Simulation summary

Task: estimate the DFT (PBEsol) result for a neutral Ge vacancy (VGe) (site 2 of 3) in ordered Sn$_{0.5}$Ge$_{0.5}$ (P3m1, #156) (supercell of 24 atoms) (remark: doubtful).
Answer: N(E) within ~0.4 eV of E$_{F}$ 0.323 states/eV per atom

Q: What does RPBE give for TaNb$_{2}$N$_{3}$ (P$\bar{6}$m2, #187)?
A: The N(E) within ~0.4 eV of E$_{F}$ is 0.103 states/eV per atom.

Q: What does DFT (r2SCAN) give for InGaTe2 (R-3m)?
A: The N(E) within ~0.4 eV of E$_{F}$ is 0.403 states/eV per atom.

Task: estimate the DFT (PBEsol) result for Co on the Ni site (CoNi) in NiCuAl$_{3}$ (P3m1, #156) (16.7% Co doping) (remark: doubtful: the k-mesh, or the interpolation on it, may be too coarse).
Answer: N(E) within ~0.4 eV of E$_{F}$ 0.214 states/eV per atom

Q: What does DFT (PBEsol) give for VWCrN$_{3}$ (P3m1, #156)?
A: The N(E) within ~0.4 eV of E$_{F}$ is 0.608 states/eV per atom.

Task: estimate the DFT (PBE) result for Nb on the Ti site (NbTi) in Ba$_{2}$TiRuO$_{6}$ (P4/mmm, #123) (1/4 substitution).
Answer: N(E) within ~0.4 eV of E$_{F}$ 0.323 states/eV per atom, spin polarisation near the Fermi level -1.77 % and largest on-site spin moment 0.589 Bohr magnetons

Q: What does DFT (PBEsol) give for Al on the Fe site (AlFe) in B2 FeCo (1/16 substitution) (remark: doubtful)?
A: The N(E) within ~0.4 eV of E$_{F}$ is 0.704 states/eV per atom and the spin polarisation near the Fermi level is -51.47 %.

Q: What does AM05 give for ordered PtPdGe$_{0.5}$Si$_{1.5}$ (Pm, #6)?
A: The N(E) within ~0.4 eV of E$_{F}$ is 0.265 states/eV per atom.

Q: What does DFT (PBEsol) give for Zn on the Ga site (ZnGa) (3-fold site) in Ga$_{3}$Al$_{3}$N$_{3}$As$_{2}$P (P31m, #157) (1/9 substitution)?
A: The N(E) within ~0.4 eV of E$_{F}$ is 0.140 states/eV per atom.

Task: estimate the DFT (PBEsol) result for Cl on the C site (ClC) (next to 6 Ti) in Ti$_{3}$NbAl$_{2}$C$_{2}$ (P3m1, #156) (1/8 substitution).
Answer: N(E) within ~0.4 eV of E$_{F}$ 0.422 states/eV per atom

Q: What does DFT (PBEsol) give for FeCoPtNi (R3m, #160)?
A: The N(E) within ~0.4 eV of E$_{F}$ is 1.078 states/eV per atom, the spin polarisation near the Fermi level is -66.96 % and the largest on-site spin moment is 2.805 Bohr magnetons.

Q: What does revPBE give for a neutral Ta-on-Be antisite (TaBe) (14-fold site) in Be$_{12}$Ta (C2/m, #12) (supercell of 26 atoms)?
A: The N(E) within ~0.4 eV of E$_{F}$ is 0.184 states/eV per atom.

Q: What does vdW-DF give for Hf$_{4}$CN$_{3}$ (Pm$\bar{3}$m, #221)?
A: The N(E) within ~0.4 eV of E$_{F}$ is 0.282 states/eV per atom.

Q: What does DFT (PBEsol) give for PbSiGe$_{2}$ (P1, #1)?
A: The N(E) within ~0.4 eV of E$_{F}$ is 0.105 states/eV per atom.

Q: What does DFT (LDA) give for Hf2InC MAX phase (P63/mmc)?
A: The N(E) within ~0.4 eV of E$_{F}$ is 0.275 states/eV per atom.

Q: What does rev-vdW-DF2 give for WZrSb$_{2}$Cl$_{2}$ (P$\bar{6}$m2, #187)?
A: The N(E) within ~0.4 eV of E$_{F}$ is 0.446 states/eV per atom.

Q: What does DFT (PBE) give for CaCdZn (Ima2)?
A: The N(E) within ~0.4 eV of E$_{F}$ is 0.573 states/eV per atom.

Task: estimate the WC result for Ta$_{3}$Pb (Pm$\bar{3}$n, #223) (remark: doubtful).
Answer: N(E) within ~0.4 eV of E$_{F}$ 0.881 states/eV per atom

Task: estimate the DFT (r2SCAN) result for pyrite-type PdAs$_{2}$.
Answer: N(E) within ~0.4 eV of E$_{F}$ 0.181 states/eV per atom

Task: estimate the DFT (PBE) result for ordered K$_{0.5}$Na$_{0.5}$ (Pm$\bar{3}$m, #221).
Answer: N(E) within ~0.4 eV of E$_{F}$ 0.606 states/eV per atom, intraband plasma frequency ω$_{p}$ (isotropic average) 3.961 eV, direction-averaged ρλ 22.89 10⁻¹⁶ Ω m² and mixing energy relative to Na and K in the Im$\bar{3}$m structure 19.61 meV per atom

Task: estimate the WC result for a neutral N vacancy in TaN (P-3m1) (36-atom cell).
Answer: N(E) within ~0.4 eV of E$_{F}$ 0.341 states/eV per atom

Task: estimate the DFT (r2SCAN) result for a neutral Mo vacancy (VMo) in vacancy-ordered double perovskite Cs$_{2}$MoCl$_{6}$ (supercell of 36 atoms).
Answer: N(E) within ~0.4 eV of E$_{F}$ 0.646 states/eV per atom, spin polarisation near the Fermi level 69.65 %, net spin magnetic moment per cell 2 Bohr magnetons and largest on-site spin moment 0.714 Bohr magnetons

Task: estimate the DFT (PBEsol) result for Cd on the In site (CdIn) (11-fold site) in Ag$_{3}$In$_{4}$ (Amm2, #38) (6.25% Cd doping).
Answer: N(E) within ~0.4 eV of E$_{F}$ 0.330 states/eV per atom

Task: estimate the r²SCAN+D3(BJ)-ATM result for Nb$_{2}$W$_{2}$MoS$_{10}$ (Cm, #8).
Answer: N(E) within ~0.4 eV of E$_{F}$ 0.332 states/eV per atom